Computed values

crystal & space group & functional & remark & result \\
\hline
Li2Pt3 & R-3m & r²SCAN & - & theoretical band-gap energy 0.00 eV \\
GeSiO4 & I41md & r²SCAN & - & atomic volume 8.5 Å³/atom \\
lanthanum nickel nitride (LaNiN) & #131 & r²SCAN+rVV10 & - & atomic volume 16.3 Å³/atom \\
cesium sodium actinium oxide (Cs₄Na₃Ac₇O₁₄) & #156 & r²SCAN & - & formation energy from the elements -2.72 eV/atom \\
Mg-Hf-Zr compound MgHfZr & #129 & r²SCAN & - & formation energy with respect to competing phases 22 meV atom⁻¹; density of states at the Fermi level 0.89 per eV per atom \\
ICl & #14 & HSE06+D3 & - & theoretical band-gap energy 2.84 eV \\
Na₂TeO₃ & #8 & r²SCAN & without LO-TO splitting & top zone-centre optical mode 675 cm⁻¹ \\
BaIn2Br4 & I-42d & r²SCAN+rVV10 & - & mean refractive index change per unit pressure 45.37 10⁻³ per GPa; largest stress-optical coefficient 35.1 per TPa; maximum acousto-optic figure of merit M2 for longitudinal waves 103.23 10⁻¹⁵ s³/kg; largest Brillouin scattering figure of merit n⁷p²/ρv 1069.8 10⁻⁹ m² s/kg \\
potassium magnesium bromide (K₂MgBr₄) & #139 & r²SCAN+rVV10 & - & density 3.15 g cm⁻³; formation energy with respect to competing phases 37 meV atom⁻¹; atomization energy per atom 3.21 eV/atom \\
LaO₂H & #198 & r²SCAN & - & bulk modulus 96 GPa \\
Hg3TaOF5 & Cm & r²SCAN & - & energy width ΔE of the transparent range above the lowest plasmon resonance 0.01 eV; photon-energy span of the hyperbolic band 0.51 eV; chroma √(a*² + b*²) 10; lightness L* 61; CIELAB red–green component -3; CIELAB b* -10 \\
CsRb2AlF6 & P4/nmm & r²SCAN & - & density 4.13 g cm⁻³; formation energy with respect to competing phases 7 meV atom⁻¹; atomization energy per atom 4.53 eV/atom \\